compound; symmetry; case; functional; remark; result
monoclinic LiYO2; #14; -1.2% biaxial strain parallel to (001); vdW-DF-cx; doubtful; directionally averaged hole effective mass (harmonic mean) 1.424 m_e
PbYGaO4; #107; -; GGA-PBE; -; directionally averaged hole effective mass (harmonic mean) 0.491 m_e
vacancy-ordered double perovskite cesium tellurium chloride; -; uniaxial strain ∥ [110]: -1.5%; GLLB-SC; doubtful; directionally averaged hole effective mass (harmonic mean) 2.260 m_e
ordered ZnS0.25Se0.5Te0.25; #156; -; AM05; -; directionally averaged hole effective mass (harmonic mean) 0.299 m_e
ordered MoS1.5Se0.5; #156; -1.5% biaxial strain parallel to (0001); GFN1-xTB (tight binding); doubtful: it relaxed to a cell whose proportions differ from the given one's by over 8%; "directionally averaged hole effective mass (harmonic mean) 1.258 m_e; ΔE vs. the undeformed cell 4.762 meV/atom; mean in-plane stress σ∥ (positive = tensile) -2.806 GPa"
RbAu3S2; #12; uniaxial strain ∥ [010]: -1.5%; r2SCAN meta-GGA; -; "directionally averaged hole effective mass (harmonic mean) 0.395 m_e; ΔE vs. the undeformed cell 3.259 meV/atom; uniaxial stress (tension positive) -2.459 GPa"
ordered Sn0.1Si0.4Ge0.5; #8; -; GFN1-xTB (tight binding); -; "directionally averaged hole effective mass (harmonic mean) 0.164 m_e; modulus of rigidity (Hill average) 35.68 GPa; Young's modulus (Voigt–Reuss–Hill average) 92.37 GPa; Voigt-Reuss-Hill Poisson ratio ν_VRH 0.294; empirical Vickers hardness estimate 5.388 GPa"
InGa2P3; R3; -; TASK; -; directionally averaged hole effective mass (harmonic mean) 0.289 m_e
Mg2CdO3; #12; -0.75% biaxial strain parallel to (100); GGA-PBEsol; doubtful; directionally averaged hole effective mass (harmonic mean) 1.234 m_e
PbGeS2; Pmc21; -1.5% uniaxial strain along [100], other dimensions held; optB88-vdW; -; "directionally averaged hole effective mass (harmonic mean) 2.197 m_e; ΔE vs. the undeformed cell 1.284 meV/atom; uniaxial stress (tension positive) -1.119 GPa"
ordered K1.5Na0.5CrO4; #164; -; GGA-PBEsol; doubtful; directionally averaged hole effective mass (harmonic mean) 4.308 m_e
ordered In0.25Ga0.75N; #156; -; GGA-PBEsol; -; directionally averaged hole effective mass (harmonic mean) 0.382 m_e
zinc silicate; #122; +1.5% biaxial strain parallel to (001); GGA-PBE; -; "directionally averaged hole effective mass (harmonic mean) 3.039 m_e; ΔE vs. the undeformed cell 2.238 meV/atom; mean in-plane stress σ∥ (positive = tensile) 2.191 GPa"
Ca2SbF; #166; -; GGA-PBE; doubtful; directionally averaged hole effective mass (harmonic mean) 0.525 m_e
SnSiO4; P21; -; GGA-PBEsol; doubtful; directionally averaged hole effective mass (harmonic mean) 5.186 m_e
ordered Al0.25Ga0.75BNP; #187; ε_biax = +3% in the (0001) plane, all other strains zero; PBE+D3(BJ); doubtful: the gap is so narrow that the bands may be inverted; directionally averaged hole effective mass (harmonic mean) 1.138 m_e